Computed values

We ran r²SCAN with semicore states on a Ga atom (bonded to 4 O at 1.85 to 1.93 Å) in a-InGaZnO4 (cooling rate 3 K/ps) (quenched, defect-free, sample ID 2) (remark: such values missed their lab check; a learned potential made the glass) and found that its quadrupole coupling C_Q of ⁷¹Ga is 36.2 MHz.
We ran DFT (r2SCAN) on a Ga atom (bonded to 5 O; 3.96 Å from the defect) at interstitial H (charge +1; as a hydroxyl; nearest metals Ga at 2.3 Å, Ga at 2.4 Å, Ga at 2.4 Å, Ga at 2.8 Å and Ga at 3.0 Å) in am-Ga2O3 (remark: such values missed their lab check; a learned potential made the glass; the sign means little, as η is near 1) and found that its quadrupole coupling C_Q of ⁷¹Ga is 9.6 MHz and its field-gradient asymmetry η is 0.93.